When the C-Zn pair (CN–ZnAl) in AlN (charge -1, spin 1/2, about C3v symmetry, nucleus: Al with 3 N at 1.89 to 1.92 Å and 1 C at 1.91 Å, 1.91 Å from the atom with the most spin, mean of 3 alike) is calculated with HSE06, the quadrupole coupling eQVzz/h of ²⁷Al is -7.95 MHz, the field-gradient asymmetry η is 0.58, the net spin on the atom (in its Voronoi cell) is 0.010 electrons, the net s spin on the atom (in its PAW sphere) is -0.003 electrons, the net p spin on the atom (in its PAW sphere) is -0.002 electrons and the net d spin on the atom (in its PAW sphere) is 0.006 electrons.
We ran r²SCAN on HSE06 geometries on the Mg-N pair (MgTi–NO) in anatase TiO₂ (charge 0, spin 1/2, about Cs symmetry, nucleus: Mg with 5 O at 1.95 to 2.09 Å, part of the defect, 2.71 Å from the atom with the most spin) (remark: the isotropic part lacks core polarization) and found that its isotropic ²⁵Mg hyperfine coupling a is 0.01 MHz and its axial ²⁵Mg hyperfine coupling b (A∥ = a + 2b) is -0.14 MHz.
When an O atom (bonded to 2 Ga and 2 Zn; 3.73 Å from the defect) at interstitial H (charge -1; as H on metal; nearest metals Ga at 1.6 Å, Ga at 3.3 Å, Ga at 3.4 Å, Ga at 3.5 Å and Ga at 3.5 Å) in a-GaZnO (Ga:Zn = 2:1) is calculated with HSE06 on r²SCAN geometries (remark: such values missed their lab check; a learned potential made the glass; usually not the lowest form at this charge; the sign means little, as η is near 1), the quadrupole coupling C_Q of ¹⁷O is -4.00 MHz.
We ran r2SCAN on the La-Ta pair (LaZr–TaZr) in monoclinic ZrO₂ (charge 0, atom: O with 1 Ta at 1.94 Å, 1 Zr at 2.12 Å and 1 La at 2.45 Å, 1.9 Å from the defect) and found that its Bader charge of O (ground state) is -1.24 e and its change in the Bader charge of O (from the perfect crystal) is 0.06 e.
We ran harmonic transition-state theory on rev-vdW-DF2 on the elementary step N₂O* → N₂* + O* on CH₂CHCH₂-covered Rh(111) with 3.0 preadsorbed CH₂CHCH₂ per nm² (in-plane cell area 1.01 nm²) (remark: this method missed its lab check on clean surfaces' barriers; no saddle was found on the path) and found that its log10 of the backward rate constant in s⁻¹ (300 °C, per site at unit coverages) is -7.4 and its log10 of the reaction probability per collision from the gas (300 °C, if the layer doesn't block it) is 0.0.
When Si₂H₆ adsorbed on GaN(0001) with OH on 3/4 of the top Ga atoms and H₂O on the remaining 1/4 (intact molecule, surface coverage 0.95 nm^-2) is calculated with r²SCAN+rVV10 (remark: the slab has an unscreened polarization field; the surface is metastable, as it has a lower form; some Bader basins are ill defined), the net Bader charge on the adsorbate is 0.01 e.
We ran HSE06 ΔSCF on r²SCAN+rVV10 geometries on a C atom (bonded to H, N and 2 C; one of 2 alike) of intact adsorbed SiH3(NiPr2) on fluorinated (-111) face of monoclinic-phase HfO₂ carrying 18.3 fluorine atoms per square nanometer (surface coverage 0.76 nm⁻²) (remark: not checked against measurements; the surface is metastable, as it has a lower form; a bond of the surface opens) and found that its core-level C 1s binding-energy shift (relative to C bonded to H, N and 2 C in gaseous SiH3(NiPr2)) is 0.01 eV.
We ran TASK on r²SCAN geometries on rutile GeO₂ (P42/mnm) doped with Sn on 6.25% of the Ge sites (2.2×10²¹ cm⁻³) (periodic dopants in the neutral charge state, lattice vectors of the r2SCAN-relaxed undoped host, spin-orbit effects omitted) (remark: not checked against measurements) and found that its band velocity relative to the undoped band's (corrected for the array's band folding, conduction band, at the level that one electron per dopant would reach) is 1, its spectral weight kept by the unfolded band (conduction band, at the level that one electron per dopant would reach) is 98 %, its share of the band on Sn (conduction band, at the level that one electron per dopant would reach) is 2.3 % and its share of the band on the replaced atom before doping (conduction band, at the level that one electron per dopant would reach) is 3.5 %.
We ran r²SCAN+rVV10 on a C atom (in C4H11NSi; bonded to 3 H and C; 1.7 Å above the adsorbate-free surface's top heavy atom) of reacted SiH3(NEt2) (split into C4H11NSi (on O and Ru) and 2 × H (on Ru)) on Ru(0001) surface with a 1/4 ML p(2×2) oxygen adlayer in hcp hollow sites (surface coverage 0.99 nm⁻²) (remark: other products may be lower) and found that its shortest bond length C-H is 1.09 Å, its longest bond length C-H is 1.12 Å and its bond length C-C is 1.52 Å.
When polar o-HfO₂ with 6.25% of the cations replaced by Mg and 3.12% of the O sites left vacant as compensation ((111) film, -2% biaxial strain, Hf₃₀Mg₂O₆₂ SQS cell, single domain, axis 1 = long axis, axis 3 ∥ P (fluorite reference)) is calculated with r2SCAN (remark: not checked against measurements), the piezoelectric constant d33,f of a clamped film (along its normal) is -3.11 pm/V.
When an O atom (bonded to 3 Ga; 3.09 Å from the defect) at an O vacancy holding one H (charge -1; as H on metal; the missing O was bonded to 4 Ga; nearest metals Ga at 1.4 Å, Ga at 1.8 Å, Ga at 2.3 Å, Ga at 2.5 Å and Ga at 3.3 Å) in a-InGaO (In:Ga = 1:5) is calculated with r2SCAN (remark: such values missed their lab check; a learned potential made the glass; it may ionize in a larger cell; metals trap two of the electrons, and in HSE06 such forms are almost never as stable as charge +1), the quadrupole coupling C_Q of ¹⁷O is 4.49 MHz and the field-gradient asymmetry η is 0.30.
We ran r²SCAN+rVV10//rev-vdW-DF2 on the reaction CHNH* → CNH* + H* on Al-terminated D023-ZrAl₃(110) (remark: not checked against measurements) and found that its reaction energy (each species adsorbed separately) is 0.83 eV.
We ran PBEsol on polar Pca2₁ Hf₀.₅Zr₀.₅O₂ with cation-site fractions of 9.38% Y and 9.38% V (zero stress, one Hf₁₃Zr₁₃Y₃V₃O₆₄ special quasirandom structure (SQS)) (remark: not checked against measurements; the polar phase is strongly distorted; uncertain, as one strain is very soft) and found that its Hill bulk modulus is 132 GPa and its Hill shear modulus is 47 GPa.
When Y/Mo co-doped tetragonal HfO₂ (P42/nmc) with 6.25% Y and 3.12% Mo on the cation sites (zero stress, one Hf₂₉Y₂MoO₆₄ special quasirandom structure (SQS)) is calculated with HSE06 (remark: not checked against measurements; the tetragonal cell is distorted, and is tetragonal only on average), the calculated band gap (counting any defect levels) is 3.95 eV.
When the breaking of the silicon–silicon bond in SiH₃-SiH₃ (a molecular model of silicon) by the HF₂⁻ ion in water (2 additional explicit water molecules, 1 M etchant, associative mechanism) is calculated with r²SCAN-D4/SMD//B3LYP-D4 (remark: this method missed its lab check; the change with temperature is unreliable), the log10 of the Eyring rate per bond in s⁻¹ (80 °C, 1 mol/L of etchant) is -2.6.
When the reaction 8 AlH3(N(CH3)3)(g) + 1/2 [RuCl4]2(g) → RuAl6(s) + 2 AlHCl2(g) + 8 N(CH3)3(g) + 11 H2(g) is calculated with optB88-vdW//rev-vdW-DF2 (remark: this method missed its lab check, putting depositions too far uphill), the electronic reaction energy is -5.42 eV, the reaction free energy with each gas at 1 bar (200 °C) is -13.29 eV, the reaction free energy with each gas at 1 bar (300 °C) is -14.81 eV and the reaction free energy with each gas at 1 bar (400 °C) is -16.34 eV.